According to HSE06 with r²SCAN's spin-orbit shift, a MoTe2/Sb2Te3 heterobilayer has a calculated energy gap of Sb2Te3 of 0.718 eV and a calculated energy gap of MoTe2 of 1.367 eV.
According to HSE06 with r²SCAN's spin-orbit shift, Mo0.25W0.75S2 on ZrSeS has a calculated energy gap of ZrSeS of 1.376 eV and a calculated energy gap of Mo0.25W0.75S2 of 2.048 eV.